Computed values

Calculations on TiVMo2N4 (space group No. 156) with r2SCAN+SOC yield a DOS within ~0.2 eV of EF of 0.510 states/eV per atom.